crystal; system; functional; remark; solute segregation energy, referenced to a substitutional site in bulk IrAl (negative values favour segregation) [eV]
Cl-for-Al substitution at the Σ5 (310)[001] symmetric tilt grain boundary in IrAl of CsCl type; substituting on the most compressed Al site, one solute atom per 0.85 nm²; DFT-r2SCAN; not checked against measurements; 0.43
Ir substituting for Al at the metastable form of the coincidence interface of IrAl(110) with O-terminated α-quartz SiO2(0001); substituting on the most compressed Al site, one antisite atom per 1.27 nm², matched at 10:6 surface cells, rotated by 0°, SiO2 strained by 1.4% and -0.6%; DFT-r2SCAN; "not checked against measurements; an idealized interface, with no sites tried inside the SiO2; the partner has distorted; the clean interface may be only metastable; the host has moments that may be an artifact"; 1.15
Ir on the Al site at the coincidence interface between IrAl(110) and Ta-terminated TaN(0001) in the WC structure; substituting on the most open Al site, one antisite atom per 1.14 nm², matched at 9:16 surface cells, rotated by 5.9°, TaN strained by -0.4% and -4.2%; DFT-r2SCAN; "not checked against measurements; an idealized interface, with no sites tried inside the TaN"; -2.21